crystal; symmetry; theory; change of the mean refractive index with pressure [10⁻³ per GPa]; largest stress-optic coefficient [per TPa]; largest acousto-optic figure of merit for longitudinal sound [10⁻¹⁵ s³/kg]; largest Brillouin figure n⁷p²/ρv [10⁻⁹ m² s/kg]
LiMg2GaSe4; I-42m, #121; r2SCAN+rVV10; 4.05; 19.41; 1.68; 59.0
ZrOTe; P4/nmm, #129; r²SCAN; 118.09; 161.75; 2614.94; 4816.3
Zn5Se4S; I-4, #82; r2SCAN+rVV10; -2.04; 21.3; 4.80; 31.6
sillenite Bi12SiO20; -; r2SCAN+rVV10; 11.20; 3.40; 8.23; 186.7
CuZn3InS5; C2221, #20; r2SCAN+rVV10; -2.74; 25.94; 5.79; 144.8
Y2Ti3O9; Pna21; r2SCAN+rVV10; 1.91; 6.60; 5.09; 221.2
MgSc2O4; Fd-3m, #227; r2SCAN+rVV10; 0.28; 3.40; 0.20; 33.9
Pb2B2O5; P21/c, #14; r2SCAN+rVV10; 16.18; 21.41; 22.64; 382
HfZr2N4; Pnma; r2SCAN+rVV10; 0.97; 8.21; 3.86; 670
Zn2BeO3; Cmc21, #36; r2SCAN+rVV10; -1.19; 3.40; 0.39; 6.3
In3GaP4; I-42m; r2SCAN+rVV10; -17.01; 23.19; 37.37; 453
chalcopyrite MgSiP2; -; r2SCAN+rVV10; -0.21; 30.14; 2.65; 116